compound & system & method & remark & average length of the stretching bonds [Å] \\
\hline
OH-terminated amorphous SiO$_2$ (4.1 OH nm⁻²) & band of the antisymmetric Si-O stretch of OH bonded to Si (mixed with the bend of OH bonded to Si; one mode per cell) at the reacting site before the step O-H* + (O)2Hf(C5H5)(NMe2)* → (O)3Hf(C5H5)* + HNMe2 (earlier: HfCp(NMe2)3 binds at O-H and loses NMe2 as HNMe2, then the grafted group loses NMe2 as HNMe2 to another O-H), 1.5 nm² cell & rev-vdW-DF2 & one small patch, and a learned potential made the glass & 1.619 \\